Calculated properties

* tungsten rhenium oxide (WRe3O12) (space group Pmm2): r2SCAN+rVV10 (remark: doubtful) density of states within about 0.4 eV of the Fermi level 0.272 states/eV per atom
* WSiC2 (space group Cm): DFT-PBEsol density of states within about 0.4 eV of the Fermi level 0.340 states/eV per atom